Simulation summary

Task: estimate the r2SCAN+rVV10 on rev-vdW-DF2 geometries result for an ordered monolayer of the thiol C8H18S (R-SH → RS* + ½ H2, R = octyl) on bare WC(0001), ending in W (remark: not checked against measurements; a small difference, which magnifies errors).
Answer: differential reaction energy per molecule from 3.90 to 4.55 molecules/nm² (negative = favorable) -2.6 eV and differential reaction energy per molecule from 4.55 to 5.47 molecules/nm² (negative = favorable) -0.9 eV

Q: What does HISS give for a Sc_{Ti} center in anatase titanium dioxide (space group I41/amd, #141) (M_tot = 0 μ_B at q = +1, M_tot = 1 μ_B at q = 0) (remark: the same atoms are lower as another defect; the spin is unsure; may be a broken-symmetry spin state; the carrier's state changes on the way, so the curve is extrapolated; the carrier changes its orbital on the way; such barriers missed their lab check, and real ones can be far lower)?
A: The non-radiative electron-capture barrier by Marcus theory, starting from charge state +1 is 0.41 eV.

Q: What does r2SCAN give for an O atom (bonded to 1 In and 2 Zn; to 1 In and 3 Zn without the defect; 2.73 Å from the defect) at an O vacancy holding two H (charge 0; as two H on metals; the missing O was bonded to 4 Zn; nearest metals Zn at 1.7 Å, Zn at 2.0 Å, Zn at 2.1 Å, Zn at 2.6 Å and In at 3.1 Å) in a-In-Zn-O (cation ratio In:Zn = 1:5) (remark: such values missed their lab check; a learned potential made the glass)?
A: The nuclear quadrupole coupling constant C_Q of ¹⁷O is 4.82 MHz and the electric field gradient asymmetry parameter is 0.63.

Task: estimate the DD-PBE0 on HSE06 geometries result for Zr on Al's site in wurtzite AlN (space group P63mc) (charge -1, spin 1, about C3v symmetry, nucleus: Zr with 5 N at 2.14 to 2.66 Å, part of the defect and with the most spin) (remark: hardly checked against measurements for such a metal; much of the isotropic part may be the PAW potential's error; the isotropic part is numerically unsure by about 3 MHz; the orbital term is left out, and may be large; the isotropic part lacks core polarization).
Answer: a_iso(⁹¹Zr) 85.1 MHz